Computed values

At the r²SCAN+U+rVV10 level, triclinic Pb2Mn5O12 (space group P-1, No. 2) shows a largest local moment of 2.64 Bohr magnetons, a J_s of 0.71 T and an energetic preference for ferromagnetism over the lowest-lying alternative ordering of 1 meV per magnetic atom.

At the DFT-r2SCAN level, rhombohedral Mg4CrRhV6O16 (space group R-3m, No. 166) shows a largest local moment of 2.36 Bohr magnetons, a J_s of 0.35 T and an energetic preference for ferromagnetism over the lowest-lying alternative ordering of -21 meV per magnetic atom.

According to DFT-r2SCAN, trigonal Ba5LaZn2Ta4O18 (space group P3, No. 143) (remark: the magnetic order is undecided) has a largest local moment of 0.14 Bohr magnetons, a J_s of 0.02 T and an abs(P(E_F)) of 43 %.

At the DFT-r2SCAN level, triclinic Sr15Co2Sc2Ti6O35 (space group P-1, No. 2) (remark: the magnetic order is undecided) shows a largest local moment of 1.41 Bohr magnetons, a J_s of 0.06 T and an energetic preference for ferromagnetism over the lowest-lying alternative ordering of 0.0 meV per magnetic atom.

According to r²SCAN+U, tetragonal TiVSbO6 (space group P42nm, No. 102) has a largest local moment of 1.51 Bohr magnetons, a J_s of 0.00 T and an energetic preference for ferromagnetism over the lowest-lying alternative ordering of -8 meV per magnetic atom.

According to DFT-r2SCAN, orthorhombic Mn4Rh3Pd2Hg3 (space group Pmmm, No. 47) has a largest local moment of 4.01 Bohr magnetons, a J_s of 0.00 T, an abs(P(E_F)) of 0.00 % and an energetic preference for ferromagnetism over the lowest-lying alternative ordering of -11 meV per magnetic atom.

At the DFT-r2SCAN level, tetragonal Fe2GaB2 (space group I41/amd, No. 141) shows a largest local moment of 1.56 Bohr magnetons, a J_s of 0.77 T, an abs(P(E_F)) of 85 % and an energetic preference for ferromagnetism over the lowest-lying alternative ordering of 46 meV per magnetic atom.

According to DFT-r2SCAN, monoclinic Sr15Fe2Ti8O35 (space group C2/c, No. 15) (remark: the magnetic order is undecided) has a largest local moment of 3.21 Bohr magnetons and a J_s of 0.12 T.